Simulation summary

With PBE, we obtain for InAlAsSb (11-20) (space group R3m) (d<sub>slab</sub> = 8.8 Å) a surface energy of 0.48 J/m2.

Calculations on LiCuS (space group P4<sub>2</sub>/mmc) with PBEsol+D3 yield a calculated band gap of 0.66 eV. As measured, LiCuS (phase not stated) has an optical gap of 2.0 eV (indirect transition assumed, sputtered film, optical transmission and reflection).

With r²SCAN+rVV10, we obtain for anatase titanium dioxide (110) (d<sub>slab</sub> = 4.0 Å) a surface energy of 1.88 J/m2. In the lab, TiO2 (anatase, I41/amd) shows a mean surface energy of 0.7 J/m².

With PBEsol, we obtain for Hf<sub>2</sub>ZrCN<sub>2</sub> (110) (space group I4mm) (d<sub>slab</sub> = 4.5 Å) a density of states within about 0.2 eV of the Fermi level of 0.410 states/eV per atom.